Simulation summary

LAK + defect scattering theory gives a N interstitial defect (N_i) in LaSi2 [I4_1/amd] (remark: not checked against measurements; another form has nearly the same energy) a Tr(Δρ0)/(3c) (c → 0) of 18.4 μΩ cm per at.%.